Calculated properties

Heusler AlRu2Nb | r2SCAN | lowest zone-center optical phonon frequency (negative if imaginary): 204.8 cm-1
GaInY2 in Amm2 | PBEsol | lowest zone-center optical phonon frequency (negative if imaginary): 76.10 cm-1 | electron-phonon coupling strength λ: 0.372 | mean free path le of conduction electrons at 300 K: 3.973 nm
Ca2K3F7 in I4/mmm | PBEsol | lowest zone-center optical phonon frequency (negative if imaginary): -47.99 cm-1 | one-third of the trace of the high-frequency dielectric tensor: 2.046 | static refractive index n(0) averaged over directions: 1.431 | birefringence n∥ − n⊥ relative to the optic axis: 0.004
1T-VTe2 in P-3m1, -1.5% biaxial strain in the (0001) plane | LDA (remark: doubtful) | lowest zone-center optical phonon frequency (negative if imaginary): 110.6 cm-1
MnPdNi2 in P4/mmm | PET-OMat-S (machine-learned potential) | lowest zone-center optical phonon frequency (negative if imaginary): 157.7 cm-1
Na2KP in Pmmn | PBEsol | lowest zone-center optical phonon frequency (negative if imaginary): 48.17 cm-1
Ga4InP2As3 in R3m, +2.4% biaxial strain in the (0001) plane, other dimensions held | HSE06 | lowest zone-center optical phonon frequency (negative if imaginary): 45.09 cm-1
GaRhS in Pmn21, +2% uniaxial strain along [010] | PBEsol | lowest zone-center optical phonon frequency (negative if imaginary): 82.20 cm-1
GaGeIO6 in P312, on the lattice of GaPbIO6 | PBEsol | lowest zone-center optical phonon frequency (negative if imaginary): -155.3 cm-1 | one-third of the trace of the high-frequency dielectric tensor: 5.169 | static refractive index n(0) averaged over directions: 2.273
Al2Ga4PSb5 in P3m1 | SG4 | lowest zone-center optical phonon frequency (negative if imaginary): 30.02 cm-1
AuPtAg10 in Fmmm, +3% biaxial strain in the (100) plane, other dimensions held | EAM (force field) | lowest zone-center optical phonon frequency (negative if imaginary): 35.43 cm-1
Ga2AgAsTe2 in I-4m2 | PET-MAD-S 1.6 (machine-learned potential) | lowest zone-center optical phonon frequency (negative if imaginary): 37.17 cm-1
4H-ZnS, -1.2% uniaxial strain along [11-20] | PBEsol | lowest zone-center optical phonon frequency (negative if imaginary): 54.77 cm-1 | directionally averaged lattice thermal conductivity κL at 300 K: 33.64 W/(m·K) | lattice thermal conductivity perpendicular to the c axis at 300 K: 33.72 W/(m·K) | c-axis phonon thermal conductivity κph at T = 300 K: 33.48 W/(m·K) | isotopically pure lattice thermal conductivity κ_pure at 300 K, averaged over x, y and z: 37.91 W/(m·K); vs measured: ZnS (cubic, F-43m): thermal conductivity = 27 W/(m K) (single crystal, undoped); unstrained ZnS (cubic, F-43m): thermal conductivity = 27 W/(m K) (300 K); unstrained ZnS (wurtzite, P63mc): thermal conductivity = 27 W/(m K) (in the basal plane)
HfVN2 in I41/amd | PBEsol (remark: not the ground state) | lowest zone-center optical phonon frequency (negative if imaginary): -71.95 cm-1
Cu2MgBaP2 in P-3m1, -0.5% biaxial strain in the (11-20) plane | PBEsol | lowest zone-center optical phonon frequency (negative if imaginary): 76.28 cm-1
SnInSr in P63mc, on the lattice of SrHgSn | r2SCAN | lowest zone-center optical phonon frequency (negative if imaginary): 38.83 cm-1